[r²SCAN+rVV10] Fm-3m Pt(111) on P-3m1 Ba5Ta4O15(0001), fit 2 (remark: this method failed a lab check: work of separation): work of separation = 0.645 J/m²
[HSE06 + SOC] InxGa1−xAs (x = 0.125)/In0.1875Al0.375Ga0.4375As0.75Sb0.25 heterostructure on a (001) GaAs substrate: electron barrier from the first layer into the second = 0.375 eV, hole barrier from the first layer into the second = -0.230 eV, calculated first layer's gap = 1.09 eV, calculated second layer's gap = 1.23 eV
[r²SCAN+rVV10] PdTe2/ML SnS junction: unrelaxed work of separation = 0.396 J/m², spacing = 3.13 Å, work function of the contact = 4.81 eV, change of vacuum level on adding the sheet = -0.425 eV
[HSE06 + SOC] InAs1−xPx (x = 0.75)/In0.875Ga0.125As0.5P0.5 heterostructure on a (001) InAs0.25P0.75 substrate: electron barrier from the first layer into the second = -0.112 eV, hole barrier from the first layer into the second = -0.114 eV, calculated first layer's gap = 1.08 eV, calculated second layer's gap = 0.855 eV
[r²SCAN+rVV10 with HSE06 band edges] PtSTe on WSeTe: electron barrier from the lower sheet into the upper = -0.496 eV
[r²SCAN+rVV10] Sb2Se3 (101) (Pnma) on a CuGaSe2 (110) (I-42d) substrate: work of separation = 0.246 J/m², shortest distance across = 2.47 Å, interface dipole = -0.377 eV
[r²SCAN+rVV10] Cr3C (010) (Pnma) on a Na (111) (Im-3m) substrate: work of separation = 1.57 J/m², shortest distance across = 2.85 Å, contact potential = 2.10 eV
[r²SCAN+rVV10 with HSE06 band edges] P-3m1 CaZn2P2(0001) on P63/mmc MoTe2(0001): valence offset (film less substrate) = 0.527 eV, conduction offset (film less substrate) = 0.815 eV